With DFT-PBEsol, we obtain for the (110) surface of La5InSe4 in I4/m (13.7 Å film) an E_vac − EF of 2.54 eV. Calculations on intermetallic LaAg3Al (100) in I4mm (4.3 Å film) with DFT (r2SCAN) yield an E_vac − EF of 3.70 eV. Calculations on the (010) surface plane of calcium manganese bismuth oxide Ca2MnBiO6 in C2/m (11.1 Å film) with DFT (LDA) (remark: not the ground state; doubtful) yield an E_vac − EF of 5.09 eV. With DFT (r2SCAN), we obtain for the (010) surface plane of lanthanum aluminum germanide La3Al4Ge2 in C2/m (6.5 Å film) an E_vac − EF of 3.92 eV. With vdW-DF-cx, we obtain for a (101) film of intermetallic Sc3PdGa2 (about 9 Å thick ({310} on the underlying cubic axes), with In for the outermost Ga) an E_vac − EF of 2.96 eV. Calculations on intermetallic PtIn5 (100) in P21/m (4.2 Å film) with DFT-PBEsol yield an E_vac − EF of 3.82 eV. Calculations on Sc6Te2Se (010) in C2/m (5.7 Å film) with hybrid DFT (HSE06) yield an E_vac − EF of 3.19 eV. With MVS, we obtain for the (001) surface plane of scandium monogermanide (ScGe) in Pnma (10.8 Å film) an E_vac − EF of 3.92 eV.